Simulation summary

At the r2SCAN with HSE06 band edges level, Mg(Al) in ordered Ga0.2Al0.8P in Imm2 (Wyckoff 4d, x = 0, y = 0.2, z = 0.0, most favourable chemical potentials for this defect) shows a formation energy in the 0 charge state with the Fermi level at the valence band maximum of 1.75 eV and a formation energy in the -1 charge state with the Fermi level at the valence band maximum of 1.82 eV. At the r2SCAN+rVV10 with HSE06 band edges level, V(Se) in ordered Cd0.8Zn0.2Se in R3m (Wyckoff 3a (0, 0, 0.45), at the chemical potential limit that most favors the defect) (remark: further charges may be stable) shows a formation energy in the +2 charge state with the Fermi level at the valence band maximum of -0.41 eV, a formation energy in the +1 charge state with the Fermi level at the valence band maximum of 1.07 eV and a formation energy in the 0 charge state with the Fermi level at the valence band maximum of 1.79 eV. At the r2SCAN level, the (111) face of Mn3GaN (manganese gallium nitride) in Pm-3m (outermost layer half a plane of N, subsurface Mn3Ga) shows a vacuum work function of 4.7 eV. At the r2SCAN level, the (10-10) face of barium niobium sulfide BaNbS3 in P63/mmc (outermost layer BaS, subsurface 2 S) shows an isotropic surface stress f (tensile positive) of -0.3 N/m. At the r2SCAN level, a K3Zr(SO4)F5·H2O(011) slab in P21/c (outermost layer H, subsurface K2F2 (out of K2O2F3), F (out of FH), O, half a plane of Zr2H2, F, K, H (out of FH), O2F (out of K2O2F3), FH and O) shows an out-of-plane displacement of outer hydrogen atoms (positive away from the slab centre) of -1.11 angstrom. According to r2SCAN, the (010) face of calcium copper oxide Ca5Cu6O12 in P2/c (outermost layer 3 Ca (out of 5 Ca), subsurface 4 O, Cu6O4, 4 O, 5 Ca, 2 O and 2 O, from the bulk band edges) (remark: The ionisation energy lies outside the usual range, so it may be wrong) has an E_vac − E_CBM of 1.3 eV. At the r2SCAN+rVV10 level, an Al2Ag2Te3S(11-1) slab in C2 (outermost layer AlTe, subsurface Te, from the bulk band edges) shows an ionisation energy of 5.5 eV. At the r2SCAN level, a Ruddlesden-Popper Fe2Sr3O7(103) slab (outermost layer O, subsurface half a plane of Sr and FeO) shows an isotropic surface stress f (tensile positive) of -0.1 N/m. According to r2SCAN with HSE06 band edges, Sr(i) in strontium beryllium oxide SrBe3O4 in P-62c has a no. of unpaired e⁻ (charge +2) of 0.00, a no. of unpaired e⁻ (charge +1) of 1 and a no. of unpaired e⁻ (charge 0) of 0.00. At the r2SCAN level, an intermetallic Mg2Au3Zn(100) slab in P4/mmm (outermost layer half a plane of Au, subsurface Mg2Zn) shows an isotropic surface stress f (tensile positive) of 1.1 N/m. According to r2SCAN, the random-alloy phase of Mg0.5Ti0.5B2 in P6/mmm has a volume per atom of 9 Å^3/atom. At the r2SCAN+U level, an α-ferric oxide(01-12) slab (outermost layer O, subsurface Fe, from the bulk band edges) shows an E_vac − E_CBM of 3.9 eV. In experiments on Fe2O3 (α, R-3c), the electron affinity is 4.5 eV. At the r2SCAN level, dilute C(Ge) in Cu3Au-type Mn3Ge (remark: with a chemical potential of -0.48 eV for the replaced atom) shows an impurity solution energy relative to its pure element of 2.76 eV. According to r2SCAN+rVV10 with HSE06 band edges, O(Se) in GaAgP2Se6 in P-31c has a no. of unpaired e⁻ (charge +1) of 1 and a no. of unpaired e⁻ (charge 0) of 0.00. At the HSE06 level, a β-silver gallium oxide(110) slab (outermost layer Ag, subsurface Ag and O, from the bulk band edges) shows an ionisation energy of 6.4 eV. According to r2SCAN, the (221) surface of Lu2Ni3B6 in Cmmm (ending in 2 B over B) has a vacuum work function of 4.3 eV.